Crystal  Space group  System  Theory  Remark  Mean electronic relative permittivity  Long-wavelength refractive index (mean over directions)
rhombohedral Co4P4Se3S  R3  -  DFT (r2SCAN)  -  18.66  4.319
rhombohedral BeHgMg2Se4  R3m  on the lattice of BeHgMg2S4  r²SCAN+D4  -  5.679  2.383
Zn2AlBiO6  R3  -  DFT (PBEsol)  doubtful  6.047  2.459
orthorhombic MgCdZn4Se2Te4  C222  -  DFT (PBEsol)  doubtful  8.022  2.832